AlN (aluminum nitride), V(N)^×, biaxial ε∥ = +2.4% on (0001), 48 atoms/cell
functional: DFT-r2SCAN
cell spin magnetic moment: 1 μB
max. atomic spin moment ms: 0.028 μB

(100) Hf1 O4 Sn1 surface in Cmmm, orthorhombic, 10.1-Å-thick slab
functional: rSCAN
remark: doubtful: it includes the strain energy of another functional's geometry
surface formation energy: 1.31 J/m²

Ga1 Li1 Mg2 in Fm-3m, cubic, N(i)^×, 32-atom host supercell, chemical potentials taken from the elemental phases
functional: PET-MAD-S 1.6 (machine-learned potential)
E_form: -0.98 eV

Hf3SnSe2S6 in C2/m, sheet, 1 layer
functional: r2SCAN+D3(BJ)
average nearest-neighbor distance: 2.568 angstrom
thickness d from the bottommost to the topmost atom: 3.258 angstrom
lattice parameter a: 7.396 angstrom
unit-cell parameter b: 12.71 angstrom

half-Heusler titanium cobalt antimonide in F-43m, cubic, V(Co)^×, 24-atom host supercell, chemical potentials taken from the elemental phases
functional: r2SCAN+rVV10
E_form: 2.16 eV

ordered Sn0.25Si0.75C in P3m1, trigonal, Ge(Si) (site 2 of 3), 1 out of 12
functional: DFT-PBEsol
lattice parameter a: 3.208 angstrom
unit-cell parameter c: 10.56 angstrom
mean distance between the dopant and its 4 nearest neighbours: 1.991 angstrom
relative change in volume per atom: 0.838 %

CaO (calcium oxide), (110) facet, 5.1-Å-thick slab
functional: DFT-PBE
surface formation energy: 1.62 J/m²
lab value: CaO (Fm-3m): mean surface energy 1.37 J/m² (296 K, surface enthalpy from heat of dissolution of powder, heat of solution calorimetry)

(11-20) B2 N1 P1 surface in R3m, rhombohedral, 7.2-Å-thick slab
functional: DFT (LDA)
electron affinity χ: 5.12 eV

(100) Ag2 Cu1 Sn1 surface in Pmmn, orthorhombic, 7.1-Å-thick slab
functional: DFT-PBEsol
remark: doubtful: it includes the strain energy of another functional's geometry
surface formation energy: 0.92 J/m²

Mg3 O12 Si4 Zn1 in C2, monoclinic
functional: SevenNet-0 (machine-learned potential)
GH: 31.74 GPa
VRH Young's modulus: 85.79 GPa
max. Γ phonon freq. (computed cell): 1072 cm-1
ΔH_mix relative to ZnSiO3 (Ibam) and MgSiO3 (Ibam): -1.211 meV atom⁻¹
VRH Poisson's ratio: 0.351
polycrystalline longitudinal elastic wave velocity vl: 7.364 km s⁻¹

S3 Te1 in Im-3m, cubic, I(Te), 1 out of 8
functional: DFT (LDA)
substitution energy E_sub: 0.19 eV

Cd1 Mg3 S3 Se3 Zn2 in P31m, trigonal
functional: DFT-PBEsol
mh* (harmonic average over directions): 0.341 m₀
GH: 19.29 GPa
VRH Young's modulus: 52.18 GPa
max. Γ phonon freq. (computed cell): 342.4 cm-1
ΔH_mix relative to MgCdSSe (P3m1) and MgZnSSe (P3m1): -4.957 meV atom⁻¹
VRH Poisson's ratio: 0.352